Simulation summary

CrB-type YGe in Cmcm, (100) surface, 4.2 Å film / HSE06 hybrid DFT (remark: doubtful: it includes the strain energy of another functional's geometry) / surface energy σ 1.52 J/m2
HfIr2Zn in Fm-3m, No. 225, (110) face, 6.6-Å-thick slab / DFT (PBEsol) / surface energy σ 2.29 J/m2
ScAu4 in I4/m, No. 87, (001) face, 8.1-Å-thick slab / DFT (PBEsol) / surface energy σ 1.58 J/m2
AgCu3 in P4/nmm, No. 129, (100) face, 4.1-Å-thick slab / PET-OMAD-S (machine-learned potential) / surface energy σ 1.72 J/m2
Hf2Mo3Si4 in P21/c, No. 14, (010) face, 13.4-Å-thick slab / PET-OMAD-S (machine-learned potential) / surface energy σ 2.49 J/m2
MgLa2ZrO6 in P21/c, (010) surface, 11.5 Å film / r2SCAN+D3(BJ) / surface energy σ 1.49 J/m2
YMnPdSi2 in I-4m2, No. 119, (100) face, 6.0-Å-thick slab / HSE06 hybrid DFT (remark: doubtful: it includes the strain energy of another functional's geometry) / surface energy σ 0.69 J/m2
TiGeN2O in Cc, No. 9, (010) face, 12.0-Å-thick slab / r2SCAN meta-GGA / surface energy σ 1.48 J/m2
ScPdIn2 in Cmcm, No. 63, (001) face, 7.3-Å-thick slab / MACE-MPA-0 (machine-learned potential) / surface energy σ 1.03 J/m2
NaHF2 in Pnnm, No. 58, (001) face, 8.6-Å-thick slab / SCAN (remark: doubtful: it includes the strain energy of another functional's geometry) / surface energy σ 0.37 J/m2
Zn3SeTe2 in P63mc, No. 186, (10-10) face, 3.6-Å-thick slab / DFT-LDA (remark: doubtful: it includes the strain energy of another functional's geometry) / surface energy σ 0.42 J/m2
Mo2CoNi2Si4 in P-3m1, No. 164, (11-20) face, 3.8-Å-thick slab / DFT (PBEsol) / surface energy σ 1.94 J/m2
ordered Hf0.5Ti0.5VO4 in Cmmm, No. 65, (010) face, 9.9-Å-thick slab / r2SCAN+rVV10 (remark: doubtful: it includes the strain energy of another functional's geometry) / surface energy σ 1.00 J/m2
MgTi2Ga2 in P4/mbm, No. 127, (100) face, 3.5-Å-thick slab / r2SCAN-L (remark: doubtful: it includes the strain energy of another functional's geometry) / surface energy σ 1.65 J/m2
SrSnO3 in R-3c, No. 167, (11-20) face, 8.6-Å-thick slab / r2SCAN+D3(BJ)-ATM / surface energy σ 1.52 J/m2
SrLaCo in Cmcm, No. 63, (001) face, 9.8-Å-thick slab / HSE06 hybrid DFT (remark: doubtful: it includes the strain energy of another functional's geometry) / surface energy σ 0.48 J/m2
Zr2TiAl in Fm-3m, (110) surface, 4.8 Å film / HSEsol (remark: doubtful: it includes the strain energy of another functional's geometry) / surface energy σ 1.89 J/m2
Ru2PtAl3 in P4/mmm, (101) surface, 8.6 Å film / HSE06 hybrid DFT (remark: doubtful: it includes the strain energy of another functional's geometry) / surface energy σ 2.66 J/m2
Sr2Ni3 in Immm, No. 71, (100) face, 6.3-Å-thick slab / BLYP / surface energy σ 0.97 J/m2
ordered TiW0.5Mo0.5C2 in R3m, No. 160, (11-20) face, 7.6-Å-thick slab / DFT-LDA (remark: doubtful: it includes the strain energy of another functional's geometry) / surface energy σ 3.51 J/m2
MoGaO3 in C2/c, No. 15, (110) face, 13.4-Å-thick slab / HISS (remark: not the ground state; doubtful: it includes the strain energy of another functional's geometry) / surface energy σ 1.47 J/m2
RbHS in R3m, (11-20) surface, 7.7 Å film / DFT (PBEsol) / surface energy σ 0.19 J/m2
HfNb11 in Cmmm, (010) surface, 13.9 Å film / r2SCAN+SOC (remark: doubtful: it includes the strain energy of another functional's geometry) / surface energy σ 2.22 J/m2
Y2CoZn in P4/mmm, No. 123, (110) face, 9.6-Å-thick slab / MACE-MPA-0 (machine-learned potential) / surface energy σ 1.02 J/m2